Within PBEsol, HfMnCoPt (space group Pmmm) (+1% biaxial strain in the (001) plane) is found to have a density of states within about 0.2 eV of the Fermi level of 0.642 states/eV per atom, a mean Fermi velocity of 3.525 10⁵ m/s, a spin polarisation near the Fermi level of -63.96 %, a largest spin moment on one atom of 3.145 μB, an energy relative to the unstrained cell of 2.389 meV/atom and a mean in-plane stress, positive in tension of 2.594 GPa.
CuIrAl₁₀ (space group Pmmm, #47) was studied in PBEsol, where its volume equals 15.3 Å³/atom.